tetragonal WSi₂ in I4/mmm, #139, V_W by r2SCAN + dilute-defect thermodynamics (remark: this method missed its lab check on diffusion in compounds; may not be converged with the cell's size) -> E_f^eff (300 °C, stoichiometric) 2.01 eV, E_f^eff (300 °C, 0.2 at.% excess Si) 0.00 eV, E_f^eff (300 °C, 0.2 at.% excess W) 5.50 eV